Calculated properties

When a neutral Fe vacancy (V(Fe)) in iron diindium tetrasulfide in I4̄2m, no. 121 (35-atom supercell, elemental reference states) is calculated with PET-OMat-S (machine-learned potential), the defect formation energy is 1.1 eV.
We ran DFT-PBEsol on Ga substituting for In (Ga(In)) in Mg₄Ag₃In in P4/mmm, no. 123 (1 out of 4) and found that its density of states within about 0.4 eV of the Fermi level is 0.274 states/eV per atom.